First-principles data

crystal; space group; case; functional; result
wurtzite CdS; P63mc; -1.2% biaxial strain in the (0001) plane; PBEsol; lowest optical phonon at the zone centre (negative if imaginary) 40.30 cm⁻¹
InGa₃Al₂N₆; P-4m2; -; PET-OMat-S (machine-learned potential); volume 12.0 Å³/atom